Task: estimate the r2SCAN meta-GGA result for Cs2NaErF6 [Fm-3m, #225].
Answer: electron effective mass m* 0.46 m0

Task: estimate the r2SCAN+U+rVV10 result for GaVBr4 [C2/m, #12].
Answer: electron effective mass m* 1.80 m0

Q: What does r2SCAN meta-GGA give for NaIrF6 [C2/m, #12]?
A: The electron effective mass m* is 38.00 m0.

Q: What does r2SCAN meta-GGA give for PdSnF6 [P-31c, #163]?
A: The electron effective mass m* is 13.00 m0.

Q: What does r2SCAN+rVV10 give for Fr2KErCl6 [Fm-3m, #225]?
A: The electron effective mass m* is 0.39 m0.

Task: estimate the r2SCAN meta-GGA result for NaPdPtO4 [Imma, #74].
Answer: electron effective mass m* 1.40 m0

Q: What does r2SCAN+rVV10 give for CsNaLiSb [P21/m]?
A: The electron effective mass m* is 0.23 m0.

Task: estimate the r2SCAN meta-GGA result for half-Heusler NbIrGe.
Answer: electron effective mass m* 0.27 m0

Q: What does r2SCAN meta-GGA give for Rb4ThO4 [C2/m, #12]?
A: The electron effective mass m* is 0.72 m0.

Q: What does r2SCAN+U+rVV10 give for UTiCl6 [C2/m, #12]?
A: The electron effective mass m* is 1.30 m0.

Q: What does r2SCAN meta-GGA give for Ca2Cu3O5 [Immm, #71]?
A: The electron effective mass m* is 2.40 m0.

Task: estimate the r2SCAN+U+rVV10 result for TlVSbCl6 [P312, #149].
Answer: electron effective mass m* 1.50 m0

Q: What does r2SCAN+rVV10 give for C7H7NS4W [P-1, #2]?
A: The electron effective mass m* is 3.20 m0.

Task: estimate the r2SCAN+rVV10 result for C8H13Cl2N5O4Zn [P-1, #2].
Answer: electron effective mass m* 23.00 m0

Task: estimate the r2SCAN+U result for ZnNi4O8 [R-3m].
Answer: electron effective mass m* 1.30 m0

Q: What does r2SCAN meta-GGA give for orthorhombic cesium perrhenate?
A: The electron effective mass m* is 7.20 m0.